First-principles data

VSSe, sheet, two layers, parallel, Se over V; PBE+D3(BJ); cell parameter a: 3.222 Å; mean NN distance: 2.386 Å; z_max − z_min of the atomic positions: 9.079 Å; center-to-center interlayer distance: 6.013 Å
chalcopyrite zinc germanium phosphide; DFT (PBEsol); cell parameter a: 5.420 Å; c: 10.70 Å; density: 4.225 g cm⁻³; mean NN distance: 2.334 Å; average distance between P and its 4 nearest neighbours: 2.337 Å [measured: a = 5.46, c = 10.71 Å (chalcopyrite, 298 K), density = 4.17 g/cm³ (chalcopyrite)]
GeS4Sb2, sheet, parallel bilayer, S-on-Sb stacking; rev-vdW-DF2; cell parameter a: 3.847 Å; mean NN distance: 2.657 Å; z_max − z_min of the atomic positions: 23.01 Å; center-to-center interlayer distance: 12.97 Å
BiSbSeTe2, sheet, two layers, parallel, Te over Sb; PBE+D3(BJ); cell parameter a: 4.217 Å; mean NN distance: 3.011 Å; z_max − z_min of the atomic positions: 17.37 Å; center-to-center interlayer distance: 10.19 Å
IPZn2, sheet, bilayer, 0° twist, I atop I; PBE+D3(BJ); cell parameter a: 4.029 Å; mean NN distance: 2.403 Å; z_max − z_min of the atomic positions: 10.84 Å; center-to-center interlayer distance: 7.023 Å
gallium(II) sulfide, sheet; PBE+D3(BJ); cell parameter a: 3.606 Å; mean NN distance: 2.357 Å; z_max − z_min of the atomic positions: 4.671 Å
Al2SSe, sheet, parallel bilayer, Se-on-Al stacking; PBE+D3(BJ); cell parameter a: 3.639 Å; mean NN distance: 2.385 Å; z_max − z_min of the atomic positions: 12.85 Å; center-to-center interlayer distance: 8.024 Å
Al2As2GaP (space group Imm2); DFT (PBE); cell parameter a: 4.003 Å; unit-cell edge length b: 12.00 Å; c: 5.657 Å; density: 3.721 g cm⁻³; mean NN distance: 2.418 Å; average distance between Ga and its 4 nearest neighbours: 2.451 Å
AgCu2Sn (space group Pmm2); DFT (PBEsol); cell parameter a: 4.406 Å; unit-cell edge length b: 5.562 Å; c: 5.025 Å; density: 9.538 g cm⁻³; mean NN distance: 2.718 Å; average distance between Cu and its 12 nearest neighbours: 2.787 Å
AgAuO4Y2 (space group P-6m2); DFT (PBEsol); cell parameter a: 3.512 Å; c: 12.10 Å; density: 7.022 g cm⁻³; mean NN distance: 2.079 Å; average distance between Y and its 6 nearest neighbours: 2.264 Å
Cd2AsBr, sheet, two layers, turned 180°, Cd over Br; PBE+D3(BJ); cell parameter a: 4.465 Å; mean NN distance: 2.643 Å; z_max − z_min of the atomic positions: 10.98 Å; center-to-center interlayer distance: 7.123 Å
NbSSe, sheet, 180°-twisted bilayer, Se-on-S stacking; PBE+D3(BJ); cell parameter a: 3.365 Å; mean NN distance: 2.508 Å; z_max − z_min of the atomic positions: 9.818 Å; center-to-center interlayer distance: 6.571 Å